formula	symmetry	system	method	remark	result
LuAu4	I4/mmm	-	WC	-	N(E) within ~0.2 eV of EF 0.403 states/eV per atom
HfZrAg2	P4mm	-	WC	-	N(E) within ~0.2 eV of EF 0.540 states/eV per atom; avg. Fermi velocity vF 4.761 10⁵ m/s
As1 Cu1 Ga1 Zn4	#123	-	r²SCAN	-	N(E) within ~0.2 eV of EF 0.331 states/eV per atom
W4SiC2P	P-6m2	-	PBEsol	-	N(E) within ~0.2 eV of EF 0.543 states/eV per atom; G_Hill 87.71 GPa; Young's modulus E in the Hill approximation 236.0 GPa; elastic stiffness coefficient c11 349.4 GPa; elastic stiffness coefficient c12 138.1 GPa; elastic stiffness coefficient c13 251.2 GPa
Bi1 In4	#164	-	WC	-	N(E) within ~0.2 eV of EF 0.437 states/eV per atom
As2 Eu1 Mg2	#164	-	PBEsol+SOC	-	N(E) within ~0.2 eV of EF 1.018 states/eV per atom; largest local magnetic moment (spin contribution) 6.537 μ_B; magnitude of the largest atomic orbital magnetic moment 0.301 μ_B
TiHg2Cu3	P-3m1	-	HSE06	-	N(E) within ~0.2 eV of EF 0.326 states/eV per atom
Au2 Cu1 Pt3	#164	-	OFR2	-	N(E) within ~0.2 eV of EF 0.547 states/eV per atom
Mn2 Ta1 Ti4 V3	#38	+3% strain along the [100] axis, no transverse cell relaxation	BEEF-vdW	-	N(E) within ~0.2 eV of EF 1.550 states/eV per atom; strain-induced change in total energy 8.734 meV per atom; stress along the uniaxial loading direction (positive for tension) 6.584 GPa
B2 rhodium aluminide	#221	under uniaxial strain of +2% in the [110] direction	vdW-DF-cx	-	N(E) within ~0.2 eV of EF 0.345 states/eV per atom; avg. Fermi velocity vF 4.937 10⁵ m/s; strain-induced change in total energy 4.224 meV per atom; stress along the uniaxial loading direction (positive for tension) 5.263 GPa
Y2PtPd	Fm-3m	-	vdW-DF3-opt2	-	N(E) within ~0.2 eV of EF 0.582 states/eV per atom; avg. Fermi velocity vF 6.512 10⁵ m/s
Cu5 In1	#12	(001) biaxial strain, ε = -3%	LDA	doubtful: it relaxed to a cell whose proportions differ from the given one's by over 8%	N(E) within ~0.2 eV of EF 0.270 states/eV per atom; strain-induced change in total energy 22.30 meV per atom; average in-plane stress (tensile positive) -8.950 GPa